Computed values

Calculations on kesterite Ag₂ZnSiSe₄ with PBEsol yield a Debye temperature from elastic constants of 208.3 K.
Calculations on hexagonal Ga₂TeSe in P-6m2 (+1.2% strain applied along the [11-20] axis) with vdW-DF2 yield a volume per atom of 31.7 Å³/atom.
Calculations on MgInGaTe2S2 in P1 with r²SCAN yield an orientationally averaged effective hole mass (harmonic average) of 0.415 m_e.
Calculations on hexagonal Nb₄B₂SnTe in P-6m2 (+1.2% strain applied along the [11-20] axis) with HSE06 yield a density of electronic states g(E) within roughly 0.2 eV on either side of the Fermi level of 0.325 states/eV per atom, a strain-induced change in total energy of 1.528 meV atom⁻¹ and a σ_uniaxial (tensile > 0) of 2.429 GPa.